{"compound": "uranium platinum carbide (U4Pt2C3)", "space_group": "P4/mmm, #123", "method": "GGA-PBE", "formation energy per atom [eV atom⁻¹]": -0.30}
{"compound": "Hf6Ir8Be8Si7", "space_group": "Fm-3m", "method": "r²SCAN", "formation energy per atom [eV atom⁻¹]": -0.82}